DFT results

Calculations on the (1 1 0) facet of orthorhombic Mn-Fe-Ni compound MnFeNi (Pmmm) (slab thickness = 4.0 Å) with PBEsol (remark: doubtful) yield a work function of 4.85 eV.

With LDA, we obtain for the (0 1 0) facet of costibite CoSbS (slab thickness = 9.7 Å) a work function of 4.45 eV.

Calculations on the (100) surface of TiMo (Cmmm) (7.9 Å film) with PBE yield a work function of 3.65 eV.

Calculations on the (110) surface of AgCuIn6 (C2/m) (7.8 Å film) with PBE yield a work function of 3.93 eV.

Calculations on the (100) surface of ThRh2Si2 (I4/mmm) (4.1 Å film) with r2SCAN yield a work function of 4.41 eV.

Calculations on a free-standing 2D crystal of rhombohedral WSSe (R3m) (4 ML) with PBE+D3(BJ) (remark: doubtful) yield a work function of 3.27 eV.

With PBE, we obtain for a slab model of the (001) surface of In (~12 Å thick, outermost In replaced by Mg) a work function of 3.35 eV.

Calculations on the (11-20) surface of InAl4Sb5 (R3m) (6.6 Å film) with PBEsol (remark: doubtful) yield a work function of 4.87 eV.

With r2SCAN, we obtain for the (0 1 0) facet of monoclinic Pb3Se2Te (C2/c) (slab thickness = 6.6 Å) a work function of 4.54 eV.

With PBE, we obtain for the (010) surface of TiSi (Cmmm) (16.5 Å film) a work function of 3.31 eV.

With LDA, we obtain for a free-standing 2D crystal of orthorhombic CoCrS2Br2 (Pmm2) (2 ML) (remark: doubtful) a work function of 5.96 eV.

Calculations on the (11-20) facet of rhombohedral ordered Zr0.25Ti0.75N (R-3m) (slab thickness = 6.1 Å) with r2SCAN yield a work function of 3.01 eV.

With r2SCAN, we obtain for the (001) surface of β-tin Si (I41/amd) (12.4 Å film) a work function of 4.65 eV. Experimentally, Si (Fd-3m) has a work function of 4.8 eV (single crystal, (001) face, clean 2x1 reconstructed surface, doping below 1e18 cm-3, photoemission yield spectroscopy).

With PBEsol, we obtain for the (10-10) surface of ZnAl2 (P-3m1) (14.5 Å film) a work function of 4.24 eV.

Calculations on the (0 1 0) facet of orthorhombic W-Mo compound W5Mo (Cmmm) (slab thickness = 9.0 Å) with PBE yield a work function of 4.79 eV.

Calculations on the (1 1 0) facet of cubic Ru-Fe-Pb compound Ru2FePb (Fm-3m) (slab thickness = 4.4 Å) with PBEsol yield a work function of 4.45 eV.

With r2SCAN, we obtain for the (1 1 0) facet of cubic yttrium palladium germanide YPdGe (F-43m) (slab thickness = 6.8 Å) a work function of 3.51 eV.

Calculations on the (11-20) facet of trigonal PtSeTe (P3m1) (slab thickness = 7.8 Å) with PBE yield a work function of 4.94 eV.

With r²SCAN+rVV10, we obtain for the (110) surface of Ta2W (P4/mmm) (4.6 Å film) a work function of 4.68 eV.

With PBE, we obtain for the (0 0 1) facet of monoclinic cobalt nickel silicide CoNiSi2 (P21) (slab thickness = 8.9 Å) a work function of 4.68 eV.

Calculations on a slab model of the (11-20) surface of nickel arsenide NiAs (slab thickness of about 7 Å) with PBE yield a work function of 4.90 eV.

Calculations on a free-standing 2D crystal of monoclinic ordered SnTe0.5S0.5Se (P2/m) (2 ML) with PBEsol+D3(BJ) yield a work function of 5.40 eV.

Calculations on the (110) surface of TiTaC2 (P4/mmm) (8.8 Å film) with r2SCAN yield a work function of 3.75 eV.

With PBE, we obtain for the (111) surface of LaIn3 (Pm-3m) (13.9 Å film) a work function of 3.55 eV.

Calculations on the (001) surface of ZrTi4N5 (I4/m) (8.6 Å film) with r2SCAN yield a work function of 2.47 eV.

With LDA, we obtain for the (11-20) facet of rhombohedral SiC (R3m) (slab thickness = 6.2 Å) a work function of 5.03 eV. As measured, SiC (phase not stated) has a work function of 3.5 eV (effective Richardson value, thermionic emission).

With PBEsol, we obtain for the (100) surface of Ag2NiSn (P4/nmm) (4.2 Å film) a work function of 4.32 eV.

With PBE, we obtain for the (0 1 0) facet of MnP-type CrP (slab thickness = 9.1 Å) (remark: doubtful) a work function of 4.50 eV.

Calculations on the (0 1 0) facet of orthorhombic tungsten iridium oxide WIrO4 (Cmmm) (slab thickness = 10.1 Å) with PBE yield a work function of 4.77 eV.

With r2SCAN, we obtain for Si substituting for Sb (site 1 of 2) in a sheet of GeSb2Te4 (1 in 8) (remark: doubtful) a work function of 5.13 eV.

Calculations on the point defect Se_Sb^{0} in a sheet of BiSbSeTe2 (cell size N_atoms = 20) with PBEsol (remark: doubtful) yield a work function of 5.03 eV.

Calculations on a (100) film of WMoGe2Si2 (about 8 Å thick (on the ordered crystal's own axes), with Hf for the outermost Ge) with PBEsol yield a work function of 3.25 eV.